At the MACE-MPA-0 (machine-learned potential) level, CeSn (space group Pm-3m) (remark: without LO-TO splitting) shows a highest zone-center phonon frequency of 108 cm⁻¹.
According to SOGGA11, Mg3BN3 (space group P4/mmm) (+0.75% biaxial strain in the (100) plane) (remark: without LO-TO splitting) has a highest zone-center phonon frequency of 1734 cm⁻¹.
At the PBEsol level, TiSiO4 (titanium orthosilicate) (space group #47) (-1% biaxial strain in the (001) plane) (remark: without LO-TO splitting) shows a highest zone-center phonon frequency of 906 cm⁻¹.
According to HSE06, Nb2GeAs3 (space group #115) (remark: without LO-TO splitting) has a highest zone-center phonon frequency of 300 cm⁻¹.